1. cyclic CH2CH2CHCHCH2CHCHCH adsorbed on the Rh(211) surface: rev-vdW-DF2 shortest interfacial C–Rh bond, adsorbate C to surface Rh 2.10 Å, d_max(C-C) within the adsorbate 1.53 Å